DFT results

GAM predicts that GaIn₅As₂Sb₄ in C2, monoclinic has a volume of 34.7 Å³/atom.